First-principles data

1. In2MnTeO8 (Cmmm, #65): r2SCAN+U E(VB) − E(VB−1) in the spin channel of the valence-band maximum 0.22 eV